{"compound": "ScSbTe", "space_group": "I4/mmm", "system": "point defect Cl_Te, 1 in 10", "method": "DFT-HSE06", "calculated HOMO-LUMO gap [eV]": 0.000}
{"compound": "In6P4AsSb", "space_group": "C2", "method": "DFT-r2SCAN", "unit-cell parameter a [angstrom]": 6.053, "b-axis lattice constant [angstrom]": 18.10, "c-axis length [angstrom]": 6.049}
{"compound": "FrCuO2(100) surface", "space_group": "Cmcm", "system": "13.7 Å film", "method": "r2SCAN+D4", "specific surface energy [J m-2]": 0.28}
{"compound": "Sr3CaRh8", "space_group": "Cm", "system": "point defect V_Rh^× (site 2 of 4), 36-atom cell", "method": "r2SCAN+D3(BJ)", "remark": "doubtful: the average over energy may be far from the value at the Fermi level itself, and can even change the other way", "electronic density of states near the Fermi level (within about 0.4 eV) [states/eV per atom]": 0.965}
{"compound": "Ta2P", "space_group": "I4/mcm", "method": "DFT-PBEsol", "electronic density of states near the Fermi level (within about 0.4 eV) [states/eV per atom]": 0.620}
{"compound": "Pd2AgZn", "space_group": "P4/mmm", "method": "r2SCAN+SOC", "enthalpy of formation [eV/atom]": -0.38}
{"compound": "RuNi3Si8", "space_group": "Fmmm", "system": "point defect V_Si^× (site 1 of 2), 24-atom cell, from the pure elements", "method": "MS-PBEl", "remark": "doubtful: it includes the strain energy of another functional's geometry", "E_form [eV]": 1.84}
{"compound": "Sb2STe2", "space_group": "P2/m", "method": "PET-OMAD-S+D3(BJ) (machine-learned potential)", "enthalpy of formation [eV/atom]": -0.17}